Simulation summary

| crystal | symmetry | system | theory | remark | result |
|---|---|---|---|---|---|
| layered perovskite lanthanum dititanate | P21 | - | DFT (r2SCAN) | - | net moment 0.00 μB per atom |
| tetragonal rutile stannic oxide | - | Fe in an interstitial position (Fe_i) | r²SCAN, against HSE06's band edges | - | defect's deepest level, from the nearer band edge 1.24 eV |
| lutetium molybdate (Lu2Mo3O12) | C2/c | (023) face | DFT (r2SCAN) | - | surface energy 0.63 J/m² |
| TcSn7Ga16O32 | Cm | - | DFT (r2SCAN) | the magnetic order is undecided | net moment 0.09 μB per atom |
| ZnBa3O4 (101) | Pnma | on: cation | DFT (r2SCAN) | with the H2O split | adsorption energy of H2O on a metal or metalloid ion -2.33 eV |
| Cu16CdSnB14Se32 | I-4 | no spin | r²SCANh | - | computed band gap 1.61 eV |
| PtTaTe5 | Cmcm | - | r²SCAN+rVV10 | - | computed band gap 0.00 eV |
| CdSrO2 | P4/mmm | - | HSE06 with spin-orbit coupling | - | excess of the least direct gap over the band gap by HSE06 with spin-orbit coupling 0.51 eV; narrowing of HSE06's band gap by spin-orbit coupling 0.00 eV |
| post-perovskite IrNaO3 (011) | - | - | DFT (r2SCAN) | - | surface energy 0.90 J/m² |
| BaHfS3 | Pnma | - | hybrid DFT (HSE06) | - | computed least direct gap 2.04 eV; computed band gap with spin-orbit coupling 1.93 eV |
| magnesium cyanamide (MgCN2) | R-3m | - | a search for surface states (r²SCAN) | - | computed reach of empty surface states into the gap 0.00 eV; computed reach of filled surface states into the gap 0.00 eV; computed part of the gap that surface states fill 0.00 eV |
| TiGdO3 (301) | Pnma | - | DFT (r2SCAN) | - | surface energy 1.47 J/m² |
| Bi2CaTe4 | R-3m | - | DFT (r2SCAN) | - | density-of-states mass of the electrons 0.26 mₑ; density-of-states mass of the holes 0.30 mₑ; mean hole mass in r2SCAN 0.29 mₑ; electrons' least distance to the next band, among the states near their edge 0.15 eV; electron mass in the lightest direction 0.19 mₑ; electron mass in the heaviest direction 0.66 mₑ |
| CdTi2O5 | Cmcm | - | hybrid DFT (HSE06) | - | net moment 0.00 μB per atom |
| BaPbO2 | C2/c | - | hybrid DFT (HSE06) | - | computed band gap 2.65 eV |
| L12 InLa3 | - | - | r²SCAN+rVV10 | the magnetic order is undecided | largest atomic moment 0.14 μB; magnetisation 0.06 T; size of the spin polarisation at Fermi level 15 %; lead of parallel spins over the best other order 1 meV per magnetic atom |
| VZrC2 | R-3m | - | DFT (r2SCAN) | - | volume 10.9 Å³ per atom |
| MgAg2GeTe4 | I-4 | - | derived from HSE06, and from the study of doping limits (r²SCAN, against HSE06's band edges) | - | span between the two doping limits 0.50 eV |
| Rb2In7Bi | P4mm | - | HSE06 with spin-orbit coupling | - | narrowing of HSE06's band gap by spin-orbit coupling 0.00 eV |
| Bi2AuLa | P4/nmm | - | rev-vdW-DF2 | - | energy of formation -0.68 eV per atom |
| Cu3BaSi2 | Cmcm | - | revTPSS | - | energy of formation -0.26 eV per atom |
| CoFe6 (02-27) | R-3m | - | DFT (r2SCAN) | - | work function 3.73 eV |
| Sc3Cu2Ga | P4/mmm | - | DFT (r2SCAN) | - | energy of formation -0.41 eV per atom |
| In8PdCa2 | P4/mmm | - | BEEF-vdW | - | net moment 0.00 μB per atom |